Computed values

Compound & Space group & Theory & Formation energy [eV/atom] \\
\hline
Al4Au2Sr3 & C2/m & DFT (r2SCAN) & -0.52 \\
GaRh2Sc & P4/mmm & DFT (r2SCAN) & -1.01 \\